r2SCAN+U predicts that cubic KRuO$_{3}$ in Pm$\bar{3}$m, No. 221 has a crystal density of 5.31 g cm⁻³ and an energy relative to the most stable decomposition products of 65 meV atom⁻¹. DFT-r2SCAN predicts that cubic ZnCo$_{2}$S$_{4}$ in Fd$\bar{3}$m, No. 227 has a theoretical E$_{g}$ of 0.99 eV. DFT-PBEsol predicts that HfTi2Mo in F-43m (remark: the magnetic order is undecided) has a net magnetic moment μ of 0.31 Bohr magnetons per atom. DFT-r2SCAN gives rhombohedral Li$_{2}$HfTiIr$_{2}$GeSi in R3m, No. 160 (temperature: 300) a lattice thermal conductivity κ$_{L}$ in the c direction at room temperature from the phonon BTE with the r2SCAN functional of 8.97 W/m-K. DFT-r2SCAN gives orthorhombic Li$_{2}$MgMn$_{3}$GeAs$_{2}$ in Cmme, No. 67 a crystal density of 4.50 g cm⁻³, an energy relative to the most stable decomposition products of 39 meV atom⁻¹ and a cohesive energy E$_{c}$ of 3.24 eV atom⁻¹. DFT-r2SCAN gives beta-quartz silicon dioxide a crystal density of 2.44 g cm⁻³, an energy relative to the most stable decomposition products of 10 meV atom⁻¹ and a cohesive energy E$_{c}$ of 6.46 eV atom⁻¹. In the lab, it shows a density of 2.53 g/cm³ (β-quartz) and a cohesive energy of 1859 kJ/mol (β-quartz, 873 K, enthalpy of atomisation from thermochemical data). DFT-r2SCAN gives AgHgZnInSeS3 in P2221 a B$_{0}$ of 61 GPa. r2SCAN+rVV10 gives tetragonal Zr$_{2}$Nb$_{4}$In in I4/mmm, No. 139 a B$_{0}$ of 134 GPa. r2SCAN, for the best-conducting or the mean polarisation gives LiMg4Cd2Ga in I4/mcm a lowest plasmon energy (best-conducting or mean polarization) of 11.65 eV. DFT-HSE06 gives rhombohedral NaBe$_{6}$Al$_{4}$SbO$_{15}$ in R3m, No. 160 a theoretical minimum vertical gap between the valence and conduction bands of 5.97 eV and a theoretical E$_{g}$^SOC of 5.96 eV. r2SCAN+U predicts that mullite-type Bi$_{2}$Fe$_{4}$O$_{9}$ has a crystal density of 6.35 g cm⁻³. Measurements on it find a density of 6530 kg/m³, or 6.53 g/cm³. r2SCAN, from the optical spectrum predicts that tetragonal SnGeSbP in P4mm, No. 99 has a plasma frequency of the Drude term of 7.50 eV. r2SCAN+rVV10 predicts that orthorhombic Cs$_{2}$Cd$_{3}$Te$_{4}$ in Ibam, No. 72 (temperature: 300) has a lattice thermal conductivity κ$_{L}$ in the c direction at room temperature from the phonon BTE with the r2SCAN functional of 0.44 W/m-K. Boltzmann equation in the hybrid HSE06 predicts that tetragonal MgZnS$_{2}$ in I$\bar{4}$2d, No. 122 (temperature: 300) has a direction-averaged lattice thermal conductivity κ$_{lat}$ at room temperature from the HSE06 phonon BTE of 14.70 W/m-K, a phonon thermal conductivity κ$_{ph}$ at room temperature in the direction of poorest heat conduction, calculated with HSE06 of 14.3 W/m-K, a κ$_{L}$,max/κ$_{L}$,min at room temperature (HSE06, BTE) of 1.08, a mean ratio of phonon linewidth to phonon frequency at room temperature from the Boltzmann equation with HSE06 force constants of 0.97 % and a ratio of coherences' conductivity κ$_{C}$ to total lattice thermal conductivity at room temperature (Boltzmann equation, HSE06) of 1.35 %. DFT-r2SCAN predicts that orthorhombic AgHgZn$_{2}$ in Cmcm, No. 63 has a crystal density of 10.83 g cm⁻³, a cohesive energy E$_{c}$ of 1.51 eV atom⁻¹ and a DOS at the Fermi level of 0.221 per eV per atom. DFT-HSE06 gives tetragonal BePt$_{4}$S$_{5}$ in P4$_{2}$/m, No. 84 a theoretical E$_{g}$ of 2.05 eV. AMSET without the carriers' screening of phonons (r2SCAN's bands fitted to HSE06's, with spin-orbit coupling) gives rhombohedral copper(I) borate in R$\bar{3}$c, No. 167 (temperature: 600, bands: hse06, carriers: holes, doping: 19) an AMSET-predicted Seebeck coefficient α at n$_{h}$ = 10¹⁹ cm⁻³ and T = 600 K of 381 uV/K, a (S²σ)_max for hole doping (AMSET, T = 600 K) of 3.0 μW/(cm K²), an AMSET best-axis power factor S²σ at optimal hole doping at 600 K of 3.1 μW/(cm K²), a thermoelectric power factor (PF) anisotropy ratio, best/worst axis, with hole doping optimized for the best axis (AMSET, T = 600 K) of 1.0 and a peak p-type ZT at 600 K with an assumed lattice thermal conductivity of 0.16. DFT-r2SCAN predicts that LaGeAsO6 in P-6c2 has a V/N of 12.3 Å^3/atom. DFT-r2SCAN predicts that tetragonal CoTiN$_{2}$ in I$\bar{4}$2d, No. 122 has a formation energy per atom of -0.86 eV atom⁻¹. DFT-r2SCAN gives monoclinic Ta$_{3}$Nb$_{3}$V$_{2}$Ir$_{8}$Ge$_{8}$ in Pm, No. 6 a net magnetic moment μ of 0.00 Bohr magnetons per atom. DFT-r2SCAN predicts that spinel LiTi$_{2}$O$_{4}$ in Fd$\bar{3}$m, No. 227 has a crystal density of 3.73 g cm⁻³, an energy relative to the most stable decomposition products of -16 meV atom⁻¹ and a DOS at the Fermi level of 0.27 per eV per atom. r2SCAN+rVV10 gives monoclinic AgAuSiSe$_{3}$ in P2$_{1}$/c, No. 14 a B$_{0}$ of 24 GPa. G0W0 with the Wannier-Mott model (from r2SCAN) predicts that orthorhombic LaGaN$_{2}$ in Pbca, No. 61 has a lowest direct excitonic transition energy from G₀W₀ and the Bethe–Salpeter equation of 3.09 eV. DFT-r2SCAN predicts that orthorhombic MgAl$_{2}$TiN$_{4}$ in Pmn2$_{1}$, No. 31 has a d$_{h}$ of 2.9 pC/N, a minimum principal piezoelectric strain coefficient for a field along the polar axis of -4.8 pC/N, a maximum shear piezoelectric coefficient of 12.6 pC/N and a max. thickness-shear k² of 10.8 %.